Relaxed structures from a DFT study of the aqueous oxidation of the Si-As bond of SiH2(OH)-AsH2 (a cluster model of arsenic-doped silicon) by peracetic acid with HF; 3 further explicit waters, its parts already together, multistep oxidation

They can include metastable forms and fragments. Learned potentials proposed many of the starting structures.

The reactants' complex (1 As, 2 C, 1 F, 16 H, 7 O and 1 Si atoms, singlet), relaxed in B3LYP-D4 in a continuum of water:
28
pbc="F F F"
O 0.976 -2.126 1.443
Si 0.104 -1.463 2.703
As -1.43 0.162 1.89
O 2.568 -0.741 -0.148
O 2.454 0.577 0.392
C 1.498 1.318 -0.201
C 1.513 2.722 0.311
O 0.75 0.881 -1.057
F -0.344 -3.236 -0.505
O -0.039 -1.54 -2.109
O -2.385 -0.537 -2.848
O -1.921 1.731 -1.376
H -2.311 0.331 -2.375
H 1.123 -0.909 3.623
H -0.67 -2.53 3.389
H -0.448 1.312 2.062
H -2.026 0.347 3.284
H 2 -1.275 0.49
H 0.479 3.083 0.384
H 2.049 3.34 -0.429
H 2.023 2.797 1.278
H -0.215 -2.441 -1.262
H -0.926 -1.202 -2.437
H 0.387 -0.763 -1.675
H 0.462 -2.615 0.744
H -2.442 -0.312 -3.79
H -2.271 1.511 -0.497
H -0.958 1.577 -1.284

The products' complex (1 As, 2 C, 1 F, 16 H, 7 O and 1 Si atoms, singlet), relaxed in B3LYP-D4 in a continuum of water:
28
pbc="F F F"
O -2.04 -0.615 1.057
Si -1.993 0.917 1.681
As 1.056 1.809 1.465
O -0.765 1.808 1.044
O 0.925 -0.96 -0.691
C 1.108 -1.738 0.251
C 2.439 -2.357 0.543
O 0.158 -2.06 1.101
F -3.087 -0.868 -1.272
O 2.973 0.497 -1.915
O -1.087 -0.052 -2.195
O -0.97 2.502 -1.591
H -2.507 -0.747 0.179
H -1.787 0.76 3.135
H -3.249 1.615 1.334
H 1.044 0.481 2.222
H 0.89 2.607 2.761
H -0.921 2.371 -0.613
H 3.056 -2.386 -0.363
H 2.32 -3.36 0.974
H 2.942 -1.722 1.293
H -0.685 -1.517 0.979
H 2.286 -0.066 -1.497
H 3.225 0.016 -2.717
H -2.093 -0.455 -1.776
H -0.374 -0.417 -1.603
H -1.071 0.946 -2.041
H -1.794 2.99 -1.746

An intermediate (1 As, 2 C, 1 F, 16 H, 7 O and 1 Si atoms, singlet), relaxed in B3LYP-D4 in a continuum of water:
28
pbc="F F F"
O -2.757 1.225 0.399
Si -1.476 0.728 -0.469
As -0.949 -1.527 0.301
O 0.218 0.655 3.151
O 1.881 -2.183 -2.527
C 1.118 -1.241 -2.717
C 0.142 -1.171 -3.857
O 1.059 -0.197 -1.904
F 2.388 -0.385 0.181
O 0.479 -1.561 1.346
O 2.125 1.858 1.54
O -2.251 1.717 2.92
H -2.609 1.457 1.372
H -1.859 0.568 -1.88
H -0.248 1.492 -0.204
H -1.988 -2.099 1.211
H -0.713 -2.549 -0.769
H -2.195 2.664 3.125
H -0.863 -1.391 -3.462
H 0.394 -1.909 -4.628
H 0.114 -0.158 -4.283
H 1.678 -0.3 -1.087
H 1.273 -1.122 0.883
H 2.292 1.038 1.005
H 2.965 2.048 1.984
H 0.891 1.178 2.652
H 0.215 -0.201 2.675
H -1.326 1.364 3.042

An intermediate (1 As, 2 C, 1 F, 16 H, 7 O and 1 Si atoms, singlet), relaxed in B3LYP-D4 in a continuum of water:
28
pbc="F F F"
O 1.369 -1.276 0.363
Si 2.162 0.233 0.399
As 4.488 -0.616 0.337
O 0.396 1.042 0.624
O -0.501 0.712 -0.456
C -0.915 1.765 -1.186
C -0.459 3.135 -0.816
O -1.658 1.485 -2.116
F -0.954 0.703 2.586
O -1.924 -1.304 -2.339
O -0.986 -2.221 -0.128
O -2.481 -1.392 1.778
H 1.984 -2.022 0.284
H 2.254 0.968 -0.888
H 2.346 0.95 1.693
H 4.339 -1.642 1.461
H 4.28 -1.66 -0.76
H -0.07 -1.803 0.037
H -0.745 3.357 0.222
H 0.639 3.188 -0.87
H -0.911 3.859 -1.503
H -0.36 0.848 1.757
H -2.581 -2.042 2.491
H -2.854 -1.547 -2.471
H -1.598 -1.915 0.64
H -1.909 -0.318 -2.306
H -1.986 -0.639 2.173
H -1.366 -1.846 -1.006

The products' complex (1 As, 2 C, 1 F, 16 H, 7 O and 1 Si atoms, singlet), relaxed in B3LYP-D4 in a continuum of water:
28
pbc="F F F"
O -0.241 0.009 2.296
Si -1.482 -0.977 1.93
As -1.778 2.511 -0.987
O -0.093 2.89 -0.308
O 1.121 -2.397 -0.382
C 0.461 -2.133 -1.385
C -0.428 -3.129 -2.07
O 0.454 -0.944 -1.958
F -1.857 -0.85 0.353
O 1.756 1.1 -0.909
O -0.365 2.756 2.408
O 2.113 -0.47 1.298
H -0.317 1.773 2.462
H -1.15 -2.4 2.136
H -2.665 -0.518 2.679
H -1.713 3.576 -2.083
H -1.297 1.421 -1.943
H 0.695 -0.183 1.945
H -0.284 -4.13 -1.645
H -0.225 -3.137 -3.151
H -1.476 -2.817 -1.934
H 1.011 -0.242 -1.491
H 2.411 1.503 -1.499
H 1.074 1.81 -0.712
H 0.399 3.076 2.911
H -0.169 2.905 0.68
H 1.878 -1.247 0.737
H 2.167 0.243 0.623
